Calculated properties

HfZr2VTe8 in P2/m, neutral vacancy on the Te sublattice (v_Te) (site 2 of 4), 24-atom cell, from the pure elements by r2SCAN+D3(BJ) -> E_form 3.07 eV